Computed values

FrNaH2 in P4/nmm, no. 129, (100)-oriented surface, film thickness 9.0 Å by HISS → theoretical band gap 3.70 eV